Calculated properties

monoclinic Bi2 O6 W1 (C2/m) | hybrid DFT (HSE06) | calculated minimum vertical gap between the valence and conduction bands: 3.50 eV | calculated Eg^SOC: 3.05 eV | crystal density: 9.32 g/cm3 | energy relative to the most stable decomposition products: 24 meV per atom [expt.: Bi2 O6 W1 (Pca21): density = 9.5 g/cm³]
SrZnO2 (Pnma), (012) surface | DFT (r2SCAN) | surface formation energy: 1.1 J/m^2
cubic Au1 In1 Zr1 (F-43m) | DFT (r2SCAN) | phonon thermal conductivity κph in the direction where it is highest, from the Boltzmann equation with r2SCAN at 300 K: 12.79 W m-1 K-1
zinc-blende ZnPo | DFT (r2SCAN) | crystal density: 7.20 g/cm3 | energy relative to the most stable decomposition products: -304 meV per atom | cohesive energy of the solid: 2.14 eV per atom [expt.: density = 7.2 g/cm³ (sphalerite)]
cubic Bi1 Ca6 O8 (Fm-3m) | r²SCAN, with independent particles | extinction coefficient k of the film at 365 nm: 0.18 | Re(ñ) of the film at 365 nm: 1.95
trigonal Ba3 Mg1 Nb2 O9 (P-3m1), start: r²SCAN | G0W0@r²SCAN | lowest direct Eg^QP (G0W0 from r2SCAN): 4.88 eV | ΔEg (direct minus fundamental, G0W0 from r²SCAN): 0.19 eV
Lu2Si2O7 (C2/m) | r²SCANh | ε∞: 3.01 | lowest zone-centre optical mode frequency: 92 1/cm | highest zone-centre vibrational frequency including the LO shift: 1183 1/cm
ThSbSe (P4/nmm) | DFT (r2SCAN) | ħω_p (r²SCAN): 4.47 eV | 300 K resistivity of 8-nm-wide square nanowires calculated with the r²SCAN functional: 31.8 uOhm cm | electrical resistivity due to phonon scattering at 77 K, calculated with Ziman's formula and the r2SCAN functional: 3.96 uOhm cm | Drude mean free time of electrons at 300 K from the r2SCAN functional: 12.2 fs | temperature coefficient of the phonon-limited resistivity at 300 K in r2SCAN: 0.347 % per K | ratio of the largest to the smallest principal resistivity: 19.91
β-SrSi2 | DFT (r2SCAN) | bulk modulus: 58 GPa [expt.: SrSi2 (SrSi2 type, P4332): bulk modulus = 50.3 GPa]
monoclinic Ge1 Li4 Mn1 O6 (C2), temperature: 300 | hybrid DFT (HSE06) | four-phonon scattering fraction for heat-carrying phonons at 300 K (BTE, HSE06): 15.3 % | cutoff MFP giving half of the total lattice thermal conductivity at 300 K by the BTE with the HSE06 hybrid functional: 28.0 nm
rhombohedral C3 Mo2 Ti2 (R-3m) | DFT (r2SCAN) | crystal density: 6.93 g/cm3 | energy relative to the most stable decomposition products: 23 meV per atom | cohesive energy of the solid: 6.84 eV per atom | electronic density of states at the Fermi level N(EF): 0.46 per eV per atom
tetragonal Ge1 Hf1 V1 (I4/mmm) | DFT (r2SCAN) | bulk modulus: 142 GPa
Ti2SnC MAX phase | DFT (r2SCAN) | fraction of the positive contribution to thermal expansion canceled by modes with negative Grüneisen parameters at 300 K (r2SCAN): 0.00 % | fully quasi-harmonic mean linear thermal expansivity at T = 300 K computed with r2SCAN: 8.5 ×10⁻⁶ K⁻¹ [expt.: linear thermal expansion coefficient = 10 10⁻⁶/K (211 MAX phase, polycrystal, dilatometry)]
orthorhombic C4 N4 Pt1 Rb2 (Imma) | DFT (r2SCAN) | calculated minimum vertical gap between the valence and conduction bands: 2.63 eV
orthorhombic Mg1 Pd2(0 0 1) slab (Pnma) | DFT (r2SCAN) | E_vac − EF: 4.1 eV
hexagonal Ag1 Hg1 Nd1 (P-6m2) | r²SCAN+rVV10 | bulk modulus: 71 GPa
Ag5In2Cl12 (C2/m) | DFT (r2SCAN) | shear modulus: 6 GPa | E-modulus: 18 GPa
tetragonal Bi2 Ga4 Ge1 Se1 (I-42m) | r²SCAN+rVV10 | ΔEf: -0.1 eV per atom
HfTe5 (Cmcm) | vdW-DF3-opt2 | ΔEf: -0.4 eV per atom
tetragonal Ni2 Sb1 Sr5 (I4/mcm) | DFT (r2SCAN) | mean atomic volume: 32 A^3/atom
orthorhombic Al3 Ti2 Zn3 (Pmmm) | DFT (r2SCAN) | ΔEf: -0.4 eV per atom
orthorhombic BaCu2S2, gap: HSE06, wavelength: 193, period: 100, width: 30, height: 100 | Meep, on r²SCAN with the gap of HSE06 | wire-grid PER at 193 nm: 27.0 dB | wire-grid transmission for the passed polarisation at 193 nm: 42 %
perovskite Ti3AlN | DFT (r2SCAN) | calculated bandgap energy: 0.0 eV
tetragonal O6 Pb2 Ti1 Zr1 (P4mm) | PBE0 | mean atomic volume: 14 A^3/atom
orthorhombic Li2 O3 Si1 (Cmc21), temperature: 300 | Boltzmann equation in the hybrid HSE06 | direction-averaged lattice thermal conductivity κ_lat at 300 K from the HSE06 phonon BTE: 11.55 W m-1 K-1 | HSE06 Boltzmann-transport lattice thermal conductivity κl along the poorest-conducting direction at 300 K: 9.64 W m-1 K-1 | ratio of maximum to minimum directional lattice thermal conductivity at 300 K from the Boltzmann transport equation with HSE06: 1.46 | average phonon linewidth-to-frequency ratio at 300 K from the Boltzmann transport equation with HSE06: 1.54 % | off-diagonal share of the lattice thermal conductivity at 300 K in an HSE06 BTE calculation: 4.22 %
LaNb7O19 (P321) | a learned potential, harmonic, on a structure that the potential relaxed and DFT didn't | lowest zone-center optical phonon frequency (MLIP, imaginary shown as negative): 13 1/cm | ω_max(Γ) (MLIP, no LO-TO splitting): 1004 1/cm | MLIP-predicted frequency of the softest cell-doubling mode (negative for an unstable mode): -61 1/cm | largest imaginary phonon frequency from a machine-learning potential (given as negative, 0 if none): -61 1/cm | upper limit of the phonon spectrum predicted by an ML potential: 1068 1/cm
Ba2S (P4/nmm), (112) surface | DFT (r2SCAN) | E_vac − EF: 2.1 eV
monoclinic As2 Ba2 Ge1 (P21/c) | strained cells' levels (r²SCAN, without spin-orbit coupling) | hole deformation potential: 1.8 eV
hexagonal Ag1 Lu1 Mg1(21-31) slab (P-62m) | DFT (r2SCAN) | surface formation energy: 1.1 J/m^2
orthorhombic Al1 C2 Nb4 (Cmcm) | r²SCAN, from the Fermi surface | direction-averaged plasma frequency: 3.36 eV
trigonal Mg2 N2 Sr1 (P-3m1) | r²SCANh (remark: without LO-TO splitting) | highest optical phonon frequency at Γ: 519 1/cm
monoclinic La1 O6 Sb1 Sr2 (P21/c) | DFT (r2SCAN) | κ_lat along the a axis at 300 K from the phonon Boltzmann equation in r2SCAN: 2.26 W m-1 K-1 | b-axis lattice thermal conductivity at 300 K from the Boltzmann transport equation with r2SCAN: 2.21 W m-1 K-1 | c-axis lattice thermal conductivity at 300 K from the Boltzmann transport equation with r2SCAN: 2.18 W m-1 K-1 | mean free path above which phonons carry half of the heat at 300 K (Boltzmann transport, r²SCAN): 23.4 nm | average lattice thermal conductivity κL at 300 K without isotope scattering (Boltzmann transport equation, r2SCAN): 2.29 W m-1 K-1 | 4-phonon to total scattering rate ratio for heat-carrying modes (phonon BTE, r2SCAN, 300 K): 11.6 %